Mg2Cd2ZnHgTe6 in C2, no. 5, +1% biaxial strain in the (100) plane
functional: CHGNet 0.3.0 (machine-learned potential)
strain energy Es: 0.238 meV/atom
mean biaxial stress (tension positive): 0.116 GPa

Pb2TiNbO6 in P4/mmm, no. 123
functional: rSCAN
DOS within ~0.2 eV of EF: 0.234 states/eV per atom

In2NAs in P3m1
functional: DFT (LDA)
volume: 21 Å^3/atom

ordered Cd0.25Zn0.75O in Pm, no. 6, -3% biaxial strain in the (001) plane
functional: DFT-PBE
remark: doubtful: the gap is so narrow that the bands may be inverted
conduction-band effective mass: 0.08 m0

marcasite-type FeSe2 in Pnnm, no. 58, +1.2% uniaxial strain along [010]
functional: DFT-PBEsol
remark: doubtful
strain energy Es: 2.120 meV/atom
applied uniaxial stress (σ > 0 for tension): 3.638 GPa

Ruddlesden–Popper Ba3Zr2O7, +4.5% shear strain between [110] and [001]
functional: DFT-PBEsol
remark: doubtful
hole effective mass (harmonic mean over directions): 1.348 m0

AgAl in R-3m, no. 166
functional: DFT (LDA)
volume: 16 Å^3/atom

YMnO3 in P63cm, no. 185
functional: PBE+U
cell parameter a: 6.216 Å
c-axis lattice parameter: 11.54 Å
experiment: a = 6.135, c = 11.414 Å (hexagonal, single crystal, 298 K, single-crystal X-ray diffraction)

anatase-type SnO2, -1.2% biaxial strain in the (001) plane
functional: rigid-ion Morse (force field)
strain energy Es: 4.437 meV/atom
mean biaxial stress (tension positive): -4.525 GPa

Cr3Ru3P2 in Pm
functional: PET-OMat-S (machine-learned potential)
minimum optical phonon frequency ω_min at the Γ point (imaginary modes negative): 102.3 cm⁻¹

LuMnNi4In2 in R-3m, no. 166
functional: DFT-PBE
formation enthalpy: -0.2 eV atom⁻¹

KLi2AuO2 in I4mm, no. 107, +1% uniaxial strain along [110]
functional: DFT-PBE
calculated band-gap energy: 2.7 eV

Ti3InN4 in Pm-3m, no. 221
functional: DFT-PBE
volume: 11 Å^3/atom

ordered AlP0.25As0.75 in Amm2, no. 38
functional: PET-MAD-S 1.6 (machine-learned potential)
volume: 22 Å^3/atom

Zr3MoN4 in Cmmm, +0.75% uniaxial strain along [010]
functional: DFT-r2SCAN
DOS within ~0.2 eV of EF: 0.278 states/eV per atom

Ge5Si3 in Cm
functional: DFT-r2SCAN
volume: 22 Å^3/atom